{"formula": "Cu2GaBSe4", "sg": "I-4", "xc": "DFT (r2SCAN)", "volume per atom [Å³/atom]": 19.3}
{"formula": "Sr6ScAl(BO3)6", "sg": "R-3", "xc": "DFT (r2SCAN)", "crystal density [g/cm³]": 4.19, "energy relative to the most stable decomposition products [meV per atom]": -17, "cohesive energy [eV atom⁻¹]": 6.48}
{"formula": "CsNiFeF6", "sg": "Imma", "xc": "r²SCAN+U", "G-modulus [GPa]": 33, "Young's modulus [GPa]": 84}
{"formula": "fluorosulfonyl azide (N3SO2F)", "sg": "Cc", "xc": "hybrid DFT (HSE06)", "theoretical smallest valence-to-conduction band separation at the same k-point [eV]": 6.13}
{"formula": "pyroxmangite (manganese(II) metasilicate)", "xc": "r²SCAN+U", "minimum site-exchange energy of two unlike atoms [eV]": 1.18}
{"formula": "Ca5CdO6", "sg": "C2/m", "xc": "DFT (r2SCAN)", "heat of formation [eV atom⁻¹]": -2.91}
{"formula": "Cu18Sc17VO36", "sg": "P-3m1", "xc": "r²SCANh", "theoretical Eg [eV]": 2.19}
{"formula": "ordered Ge0.75Si0.25Te", "sg": "Pmn2_1", "xc": "HSE06 with spin-orbit coupling where it matters, at 300 K", "valence-band DOS effective mass md* from HSE06 [m_e]": 0.26}
{"formula": "MgHfN2", "sg": "I4_1/amd", "xc": "hybrid DFT (HSE06)", "theoretical Eg [eV]": 1.79}
{"formula": "Sc2Ni2Pb", "sg": "Cmmm", "case": "(010) surface", "xc": "RPBE", "remark": "on the Sc side of (010), next to Ni and Sc", "DFT-RPBE energy of side-by-side H2 dissociation products [eV]": -1.52}
{"formula": "BT2 (BaTi2O5)", "sg": "C2", "xc": "DFT (r2SCAN)", "G-modulus [GPa]": 70, "Young's modulus [GPa]": 180}
{"formula": "La4Zn2O(103)", "sg": "I4/mmm", "xc": "r²SCAN+rVV10", "surface energy per unit area [J/m2]": 1.06}
{"formula": "HgSnSe", "sg": "Cmme", "xc": "HSE06+D3", "net spin moment [μB/atom]": 0.00}
{"formula": "Hf3SnO8", "sg": "P2", "xc": "DFT (r2SCAN)", "flatness of the equilibrium crystal shape": 1.1, "largest {hkl} Wulff area fraction [%]": 30, "equilibrium morphology sphericity": 0.934}
{"formula": "rock-salt zirconium mononitride", "case": "single calcium impurity atom", "xc": "DFT (r2SCAN)", "Ca solution enthalpy [eV]": -1.99, "enthalpy of solution of Ca at saturation [eV]": 0.13, "Ca-induced volume change per dopant atom [Å3]": 2.9}
{"formula": "GaZr6N3", "sg": "P2_1/m", "xc": "DFT-LDA", "bulk modulus K [GPa]": 165}
{"formula": "Sc3Rh4Ga(01-15)", "sg": "R-3m", "xc": "DFT (r2SCAN)", "work function Φ [eV]": 3.60}
{"formula": "Zr5Sn3", "sg": "P6_3/mcm", "xc": "DFT-LDA", "bulk modulus K [GPa]": 121}
{"formula": "olivine-type Cd2GeO4", "sg": "Pnma", "case": "(201) surface", "xc": "DFT (r2SCAN)", "surface energy per unit area [J/m2]": 1.00}
{"formula": "In8Al(AsF6)7F6", "sg": "R-3", "xc": "DFT (r2SCAN)", "maximum magnetic moment on an individual atom [μ_B]": 0.19, "magnetization [T]": 0.00, "energy of the lowest non-ferromagnetic order relative to the ferromagnetic state [meV per magnetic atom]": -3}
{"formula": "Ba2Ti11O24", "sg": "P-1", "xc": "the study of doping limits (r²SCAN, against HSE06's band edges)", "depth of the n-type pinning level below the bottom of the conduction band [eV]": -0.14}
{"formula": "AuSbN2", "sg": "I-42d", "xc": "DFT (r2SCAN)", "net spin moment [μB/atom]": 0.00}
{"formula": "CsErZnSe3(110)", "sg": "Cmcm", "xc": "DFT (r2SCAN)", "surface energy per unit area [J/m2]": 0.42}
{"formula": "Ca3Ge4", "sg": "P6_3/m", "xc": "DD-r²SCANH with spin-orbit coupling", "theoretical Eg [eV]": 0.63}